{"formula": "InGaZnO₄ with an amorphous structure", "case": "H atom (neighbours Zn at 1.67 Å (which has 4 O), In at 1.91 Å (5 O); nearest O at 2.31 and 2.31 Å) with the most spin in its sphere at interstitial H (charge 0; as H on metal; nearest metals Zn at 1.7 Å, In at 1.9 Å, Ga at 2.8 Å, Zn at 2.8 Å and In at 2.9 Å)", "xc": "HSE06 on r²SCAN geometries", "remark": "a learned potential made the glass; the structure isn't a minimum in HSE06; this form is never the stable one in HSE06", "isotropic ¹H hyperfine coupling [MHz]": 739, "principal ¹H hyperfine value (smallest in size) [MHz]": 736, "principal ¹H hyperfine value (middle in size) [MHz]": 737, "principal ¹H hyperfine value (largest in size) [MHz]": 742}